DFT results

AgAuAl2O4 (P-6m2); r2SCAN, averaged at 300 K, over all directions; mean hole mass 0.73 mₑ
Zn3(AsO4)2 (P21/c); HSE06; calculated least direct gap 4.56 eV; density 4.48 g/cm³; energy above competing phases 12 meV/atom [expt.: Zn3(AsO4)2 (phase not stated): density 4.913 g/cm³ (288 K)]
MgGeTeO6 (P-31c); r2SCAN; density 5.49 g/cm³; energy above competing phases -5 meV/atom; cohesive energy 4.55 eV/atom
TlCa7Ag16Se16 (P-3m1); r2SCANh; formation energy -0.94 eV per atom
LiRh2Ge (Fm-3m); r2SCAN; shear modulus 101 GPa; Young's modulus 257 GPa
ScTi4N5 (Immm); r2SCAN; shear modulus 195 GPa; Young's modulus 473 GPa
AgCu2SbS4 (I-42m); HSE06; net magnetic moment 0.00 μB per atom
Ag2Al3 (Immm), (110) surface; r2SCAN; adsorption energy of H by r2SCAN 0.161 eV; adsorption energy of CO by r2SCAN -0.51 eV; adsorption energy of H less that of CO by r2SCAN 0.67 eV
Li2Zn3Ge6O16 (P2_1); r2SCAN; shear modulus 71 GPa; Young's modulus 184 GPa
L12 FeNi3 (Pm-3m), (110) surface; r2SCAN; surface energy 2.64 J/m²
Ge3Se4 (P2_12_12_1); r2SCAN+rVV10; density 4.72 g/cm³; energy above competing phases 78 meV/atom; cohesive energy 3.47 eV/atom
Mg3HfCu8H (Cm); r2SCAN; volume 13.3 Å³ per atom